Calculated properties

[harmonic transition-state theory on RPBE//rev-vdW-DF2] the reaction Ir(EtCp)(chd)* + O* → Ir(cyclo[C(CHCH3)CHCHCHCH])(chd)* + OH* on Ir(111) precovered with 5.0 O per nm², 1.61 nm² cell, chd: 1,3-cyclohexadiene (remark: an adsorbed state may be short-lived; may be too fast, as any rise to the separated fragments isn't counted): log10 of the forward rate constant in s⁻¹ (200 °C, per site at unit coverages) = 0.5, log10 of the forward rate constant in s⁻¹ (300 °C, per site at unit coverages) = 2.7, log10 of the forward rate constant in s⁻¹ (400 °C, per site at unit coverages) = 4.3
[harmonic transition-state theory on RPBE//rev-vdW-DF2] reaction CHCHCHC* → CHCHC* + CH* on Al/Cu-terminated θ-CuAl₂(101): log10 of the forward rate constant in s⁻¹ (200 °C) = -3.4, log10 of the forward rate constant in s⁻¹ (300 °C) = -0.5, log10 of the forward rate constant in s⁻¹ (400 °C) = 1.5, log10 of the backward rate constant in s⁻¹ (300 °C, per site at unit coverages) = 2.5
[HSE06-D3(BJ)//r²SCAN+rVV10 with a ωB97M-V cluster correction] α-cristobalite SiO2(101) with 4.9 single silanols per nm², reaction Y-O-H* + SiH(NMe2)3 → Y-O-SiH(NMe2)2* + HNMe2 (next cycle's ligand exchange; following O-H* + YCp3 → O-Y(C5H5)2* + CpH and then O-Y(C5H5)2* + H2O → O-Y(C5H5)(OH)* + CpH and then O-Y(C5H5)(OH)* + H2O → O-Y(OH)2* + CpH; the grafted Y is bonded to three O and one OH of the surface), 1.63 nm² cell (remark: not checked against measurements; a surface group had already gained or lost an atom, unlike in the equation; the reference surface relaxed to a lower form; the starting fragment isn't quite the equation's): adsorption energy before reaction (negative if bound) = -1.18 eV, reaction energy (from the separated reactants to the separated products) = -0.90 eV, reaction energy (from the separated reactants to the adsorbed products, before desorption) = -1.20 eV, desorption energy of the gaseous product = 0.30 eV
[r²SCAN molecular dynamics] bare Si0.5Ge0.5(100), with buckled dimers (p(2×2)), one impact of a neutral 35 eV Ar atom, incident along the normal, aimed at a point 0.1 Å from the middle of the widest gap between the top atoms, on a line that passes 0.51 Å from Ge 2.9 Å below the top and 1.52 Å from Ge 4.3 Å below the top, slab at 0 K (remark: one trajectory, not a mean): kinetic energy of the atoms that stay (at the run's end, after 478 fs) = 5.63 eV, gain in potential energy (at the run's end, after 478 fs) = 10.35 eV, energy carried off by the damping that stands for the surrounding solid (at the run's end, after 478 fs) = 10.91 eV
[r²SCAN+rVV10] free-standing (-111) slab of monoclinic (P21/c) ZrO₂ with 6 cation layers, bare, doped with 1 Al for Zr and 1 F for O per 44 Å² cell, dopants in the middle layers (remark: not checked against measurements): solution energy (taking up corundum and HF and giving off monoclinic ZrO2 and H2O) = 0.466 eV per Al, magnitude of the change on doping in the vacuum-level step = 0.04 eV
[LAK on r²SCAN geometries] a-InGaZnO (In:Ga:Zn = 2:1:2), O atom (bonded to 1 In and 2 Ga; 2.26 Å from the defect) at interstitial H (charge -1; as a hydroxyl; nearest metals Ga at 2.3 Å, Ga at 2.5 Å, Ga at 2.6 Å, Zn at 2.6 Å and In at 2.6 Å) (remark: such values missed their lab check; a learned potential made the glass; metals trap two of the electrons, and in HSE06 such forms are almost never as stable as charge +1; includes a lasting rearrangement of the glass): quadrupole coupling C_Q of ¹⁷O = 5.99 MHz
[r²SCAN] regular hafnium–oxygen bond near the interface of monoclinic HfO₂(001) on amorphous SiO₂, 0.3 Å into the monoclinic HfO2 from interface 1, total charge 0, reaction: Hf-O + H2S → Hf-SH + H-O (remark: one path at one site in one model; not checked against measurements): forward barrier = 0.69 eV, reverse barrier = 0.47 eV, reaction energy (final less initial state) = 0.21 eV
[HSE06 on r²SCAN geometries] amorphous In-Ga-Zn oxide (In:Ga:Zn = 3:2:1), O atom (bonded to 1 In, 1 Ga and 2 Zn; 2.51 Å from the defect) at interstitial H (charge -1; as H on metal; nearest metals Zn at 1.7 Å, In at 2.0 Å, Ga at 3.0 Å, In at 3.3 Å and Zn at 3.4 Å) (remark: such values missed their lab check; a learned potential made the glass; usually not the lowest form at this charge; includes a lasting rearrangement of the glass): quadrupole coupling C_Q of ¹⁷O = -3.52 MHz
[HSE06-D3(BJ) on r²SCAN+rVV10 geometries] one Ne atom on free-standing graphene with a four-atom hole (one C and its three neighbours) (remark: r2SCAN+rVV10 missed its lab check on the few such cases measured): adsorption energy (in its physisorption well, negative if bound) = -0.024 eV
[r²SCAN on r²SCAN+rVV10 geometries] O(2×1)/Mo(110) with threefold-hollow adsorption at θ_O = 0.5, adsorbed product of the step SiH3(NiPr2) → SiH3* + NiPr2*, coverage 0.89 per nm² (remark: the product may have lower forms): work function with the adsorbate = 4.14 eV
[harmonic transition-state theory on rev-vdW-DF2] reaction C6H6* → cyclo[CCHCHCHCHCH]* + H* on Si-terminated Mo3Si(110) precovered with 17.7 Si per nm², 1.35 nm² cell (remark: this method missed its lab check on clean surfaces' barriers; the search may have missed a lower arrangement of the layer): log10 of the forward rate constant in s⁻¹ (200 °C) = 2.1, log10 of the forward rate constant in s⁻¹ (300 °C) = 3.8, log10 of the forward rate constant in s⁻¹ (400 °C) = 5.0, log10 of the reaction probability per collision from the gas (300 °C) = -6.2
[rev-vdW-DF2] reaction Al(CH3)3* → Al(CH3)2* + CH3* on Al-terminated γ-TiAl(110) precovered with 8.8 Cl per nm², 1.37 nm² cell (remark: the layer has a lower arrangement that the search missed; the surface itself rearranges; counts from the reactant's rearranged layer; the search may have missed a lower arrangement of the layer; may include a further rebuilding of the surface; the layer is metastable): Al-C distance in the transition state (breaking bond) = 3.64 Å, magnitude of the transition state's imaginary frequency (rigid slab) = 51 cm-1, net Bader charge on the adsorbate in the transition state = 0.13 e, zero-point correction to the forward barrier = -0.01 eV